First-principles data

Calculations on the reaction cyclo[C(C)CCCCHCH]* → CC(C)CHCHCC* on Ru(10-15) with rev-vdW-DF2 yield a r‡(C–C), breaking bond of 1.97 angstrom, a magnitude of the imaginary frequency at the transition state in the rigid-slab approximation of 206 cm^-1, a Q_ads^TS (Bader, net) of -1.52 e and a zero-point energy correction to the forward activation energy of -0.07 eV.
With rev-vdW-DF2, we obtain for the splitting of a C6 chain into CCCC and C2 (all adsorbed) on the (110) face of molybdenum (chain-C6: a chain of bare carbon atoms) a r‡(C–C), breaking bond of 1.93 angstrom, a magnitude of the imaginary frequency at the transition state in the rigid-slab approximation of 339 cm^-1, a Q_ads^TS (Bader, net) of -3.27 e and a zero-point energy correction to the forward activation energy of -0.06 eV.
With rev-vdW-DF2, we obtain for cyclo[CCCH2CHCCCHCH2]* → CCHCH2CCCH2CHC* on Ir(211) a r‡(C–C), breaking bond of 1.97 angstrom, a magnitude of the imaginary frequency at the transition state in the rigid-slab approximation of 590 cm^-1, a Q_ads^TS (Bader, net) of -0.82 e and a zero-point energy correction to the forward activation energy of -0.07 eV.
Calculations on the surface reaction CHC(O)O_ads → CO2_ads + CH_ads over Rh(211) with rev-vdW-DF2 yield a r‡(C–C), breaking bond of 1.78 angstrom, a magnitude of the imaginary frequency at the transition state in the rigid-slab approximation of 503 cm^-1, a Q_ads^TS (Bader, net) of -0.90 e and a zero-point energy correction to the forward activation energy of -0.08 eV.